First-principles data

With r2SCAN, we obtain for Cl-doped amorphous Ga-Zn-O (one Cl_O, Ga:Zn = 1:1) (at an O site originally bonded to Ga at 1.83 Å, Ga at 1.88 Å, Zn at 1.99 Å) (remark: a learned potential made the glass; not checked against measurements; one site in one model; includes a lasting rearrangement of the glass) a reaction energy Er for occupying the vacant O site from ½Cl₂ (charge state going from 0 to +1, electron chemical potential at the CBM, negative if downhill) of -2.12 eV and a reaction energy Er for occupying the vacant O site from ½Cl₂ (charge state going from +2 to +1, electron chemical potential at the CBM, negative if downhill) of -2.97 eV. With r²SCAN+rVV10, we obtain for Ti_Al substitutional defect at the 180° DW on (213̄0) in wz-AlN (an IDB* with a kink every 2½ cells, whose step moves those kinks, charge +1, one defect per 82 Å² of wall) a shortest titanium bond at the most stable domain-wall position of 1.89 Å, a QB(Ti), lowest-energy site at the wall of 2.05 e, a distance from Ti to its nearest bonded neighbour in the preferred domain of 1.91 Å and a Bader charge of Ti in its preferred domain of 2.05 e. With ωB97M-V//ωB97X-D3(BJ), we obtain for gaseous SnH2(OMe2) (name: (dimethyl ether)dihydridotin) a Sn(5p) character of the attached electron's orbital after anion fragmentation of 100 % and a root-mean-square (RMS) radius of the attached electron's orbital in the fragmented anion of 2.2 Å. With r2SCAN, we obtain for interstitial Sb diffusion in β-Si₃N₄ (P6₃/m, no. 176) (path: the lowest for long-range travel along one line, charge +1) (remark: not checked against measurements) a migration energy Em at ΔV/V0 = -1.5% (hydrostatic) of 0.073 eV, a migration energy Em at ΔV/V0 = +1.5% (hydrostatic) of 0.076 eV, an activation energy for migration under -2% biaxial strain in the (001) plane of 0.101 eV, an activation energy for migration under +2% biaxial strain in the (001) plane of 0.051 eV, a migration energy at -1% strain under uniaxial stress along [100] of 0.086 eV and a migration energy at +1% strain under uniaxial stress along [100] of 0.077 eV. Calculations on the reaction Rh(C2H4)2(Cp)* + H* → Rh(C2H4)2* + CpH* on Rh(111) precovered with 5.1 H per nm² (1.57 nm² cell) with rev-vdW-DF2 (remark: the barrier may be too low, as DFT didn't follow the whole path; DFT didn't follow the whole path) yield a breaking Rh-C bond distance at the TS of 2.14 Å, a forming C-H bond distance at the TS of 1.45 Å, a TS imaginary mode frequency with a frozen slab (absolute value) of 811 cm^-1, a Bader charge on the adsorbate in the transition state (net) of 0.10 e and a ZPE(TS) − ZPE(reactant state) of -0.02 eV. With ωB97M-V//PBE0-D3(BJ), we obtain for the gas-phase reaction V(OiPr)4 → V(OH)(OiPr)3 + propene (remark: not checked against measurements) an enthalpy change of the reaction at 298 K of 72.5 kJ mol⁻¹, a Gibbs free energy change of the reaction at 298 K and 1 bar of 17 kJ mol⁻¹, a Gibbs free energy change of the reaction at 500 K and 1 bar of -24 kJ mol⁻¹ and a Gibbs free energy change of the reaction at 700 K and 1 bar of -64 kJ mol⁻¹. Calculations on the aqueous cleavage of the Si-O bond of Si(OSiH3)2(OH)-OSiH3 (a cluster model of SiO2) by water (helped by NH4⁺) (3 further explicit waters, etchant at 1 mol/L, associative path) with ωB97M-V/SMD//B3LYP-D4 (remark: this method missed its lab check) yield a contribution of the gas-phase electronic energy to Δ‡G at T = 25 °C of 61.6 kJ mol⁻¹, a continuum solvation contribution to ΔG‡ at 25 °C of -59.4 kJ mol⁻¹, a ZPE correction to the activation free energy at 25 °C of 17.8 kJ mol⁻¹, a finite-temperature enthalpy correction to the Gibbs free energy barrier (without ZPVE) at 25 °C of -8.3 kJ mol⁻¹ and an entropic barrier −TΔS‡ at 25 °C of 76.2 kJ mol⁻¹. With rev-vdW-DF2, we obtain for O adsorbed on Al-terminated Al₃Ta(110) (the most weakly bound atom of an adsorbed layer of 10.0 O atoms/nm² (7 per cell), with the others left on the surface, most stable site) (remark: metastable, as a structure with one of the layer's atoms under the surface lies lower) an O vibrational frequency (lowest of three modes, frozen lattice) of 370 cm^-1, a vibrational wavenumber of O in the frozen host (intermediate mode of three) of 486 cm^-1 and an O vibrational frequency (highest of three modes, frozen lattice) of 629 cm^-1. Calculations on a single Ru adatom at a square-microfacet (A-type) step on Ru(0001) with Zn occupying every third site along its edge with transition-state theory on PBEsol (remark: the same calculation in r2SCAN+rVV10 missed its lab check on barriers; the adatom is metastable, as it's lower once it enters or rearranges the surface; the added element's arrangement is assumed) yield a per-path rate constant for adatom hopping on the terrace at 25 °C of 0.014 s⁻¹, a per-path rate constant for adatom hopping on the terrace at 100 °C of 11 s⁻¹, a per-path rate constant for adatom hopping on the terrace at 250 °C of 21000 s⁻¹ and a per-path rate constant for adatom hopping on the terrace at 400 °C of 1.4e+06 s⁻¹. With optB88-vdW//rev-vdW-DF2, we obtain for CH₃N on the Si-terminated (021) facet of TiSi₂ in the C49 structure (axis convention a < c < b) (remark: the same calculation in rev-vdW-DF2 missed its lab check) an energy of formation from CH₄(g), NH₃(g) and H₂(g) of -0.11 eV. Calculations on a Zn atom (bonded to 4 O at 1.94 to 2.47 Å) in amorphous Ga-Zn mixed oxide with a molar Ga-to-Zn ratio of 1:2 (defect-free, quenched sample 2) with r²SCAN with semicore states (remark: such values missed their lab check; a learned potential made the glass) yield a ⁶⁷Zn C_Q of 41.4 MHz. With PBEsol, we obtain for the surface step with line direction [010] on the (100) plane of Cu (Fm3̄m, no. 225) (unreconstructed, one layer high, from the vicinal (301) surface with terraces 5.3 Å wide) an E_step(unrelaxed) − E_step(relaxed) per step period of 51 meV, a number of extra broken bonds per step period relative to the terraces (3.03 Å cutoff) of 2, a period along the step edge of 3.57 Å and a ledge height of 1.78 Å. Calculations on a surface Al atom (bonded to 3 N, and to S of the adsorbate; level with the adsorbate-free surface's top heavy atom; Al-N 1.80 to 1.92 Å, Al-adsorbate S 2.54 Å) beside reacted EtSH (split into C2H5S (on Al) and H (on N)) on clean AlN(101̄0) slab (coverage 1.08 per nm²) with r²SCAN ΔSCF on r²SCAN+rVV10 geometries (remark: its lab check passed, but had no case like this; its calibration, in a metal, may not carry over; other products may be lower) yield an EB(Al 2p3/2) (adsorbate-free surface E_vac = 0, calibrated to one experimental line) of 77.98 eV. Calculations on N occupying the oxygen site in amorphous 4:2:3 In-Ga-Zn oxide (mean over sites) with DD-PBE0 (remark: a learned potential made the glass; not checked against measurements, and a related check on crystals missed; a single hole may be bound too weakly) yield an effective U parameter (correlation energy) of 0.06 eV. Calculations on an isolated system of one neutral rubidium atom and one neutral barium atom (lowest electronic state found, relative to the separate atoms) with scalar-relativistic CCSD(T) (remark: not checked against measurements; less sure, as one determinant describes the pair poorly) yield an interaction potential at an internuclear distance of 0.5 Å of 2922.8 eV. Calculations on the gas-phase dissociative electron attachment e⁻ + SiH(OMe)2 → SiH(OMe) + OCH3⁻ with CCSD(T)//ωB97X-D3(BJ) (remark: not checked against measurements) yield a thermochemical threshold at 0 K of 1.79 eV. Calculations on TiO₂ in the rutile structure ((101) film strained 25% of the way to the lattice of MoO2, space group P1) with DD-PBE0 on r²SCAN+rVV10 geometries (remark: not checked against measurements; its symmetry isn't settled) yield a calculated electronic band gap of 3.04 eV. With RPBE//rev-vdW-DF2, we obtain for ε-ZrH₂ (remark: not checked against measurements) a ΔfG at T = 200 °C, harmonic, referenced to Zr(s) + H₂(g) at p(H₂) = 1 bar of -0.227 eV/atom, a ΔfG at T = 300 °C, harmonic, referenced to Zr(s) + H₂(g) at p(H₂) = 1 bar of -0.177 eV/atom and a ΔfG at T = 400 °C, harmonic, referenced to Zr(s) + H₂(g) at p(H₂) = 1 bar of -0.127 eV/atom. With binary-encounter-Bethe (BEB) theory on Hartree-Fock orbitals with an ωB97M-V threshold, we obtain for gaseous InF(NH2)2 (name: diamidofluoroindium) (remark: not checked against measurements) a maximum total electron-impact ionization cross section of 9.54 Å² and an incident electron energy at maximum ionization cross section of 92 eV. Calculations on the band of the scissor of SiH2 bonded to Cl and Ge (one mode per cell) at the reacting site after the step SiH2Cl2(g) → SiH2Cl* + Cl* (at two bonded surface atoms (bare Ge and bare Ge)) on otherwise H-terminated Si(110) (1.3 nm² cell) with PBEsol (remark: not checked against measurements; the product may have lower forms; rough, from few k-points) yield an infrared intensity per cell, sum of the two in-plane polarizations of 190 km/mol. With ωB97M-V//ωB97X-D3(BJ), we obtain for the gas-phase ion-pair formation e⁻ + disilazane → NSi2H6⁺ (rearranged) + H⁻ + e⁻ (remark: not checked against measurements) a thermochemical threshold at 0 K of 9.63 eV. Calculations on wurtzite GaN with Zn on 4.17% of the cation sites and O on 4.17% of the anion sites (stress-free, one quasi-random Ga46Zn2N46O2 cell) with LDA (remark: the same calculation in r2SCAN+rVV10 missed its lab check) yield an optical dielectric constant normal to the c-axis of 5.63 and an ε∞ (E ∥ c) of 5.80. Calculations on a free-standing (01-11) film of 6 cation layers cut from hexagonal (P-3m1) La2O3 (indexed on a 3.9 × 3.9 × 6.1 Å cell, bare) with one-shot HSE06 on r²SCAN+rVV10 orbitals and geometries (remark: not checked against measurements; the k-mesh can miss a band edge) yield an E_vac − E_CBM(bulk) averaged over both faces of 0.48 eV. Calculations on Zn_{Si} in quartz (SiO₂) (P3₂21, no. 154) (charge -1, spin 1/2, about C2 symmetry, nucleus: Si with 4 O at 1.60 to 1.61 Å, 4.1 Å from the atom with the most spin, mean of 2 alike) with r²SCAN on HSE06 geometries (remark: the isotropic part lacks core polarization) yield a ²⁹Si isotropic hyperfine coupling constant of -1.07 MHz and an anisotropic ²⁹Si hyperfine constant b (A∥ = a + 2b) of -0.27 MHz.